| formula | symmetry | system | functional | volume [Å³/atom] |
|---|---|---|---|---|
| NaLiS2 | P63/mmc | +1.6% uniaxial strain along [1-100] | PET-OMAD-S (machine-learned potential) | 19 |
| FePt<sub>2</sub>Ni<sub>9</sub> | P4/mmm | biaxial ε<sub>∥</sub> = +2%, (110) plane | EAM (force field) | 12 |
| CsMnNiF<sub>6</sub> | Imma | - | PBE+U | 16 |
| Co4HfZrSi4 | C2/m | - | PBE | 13 |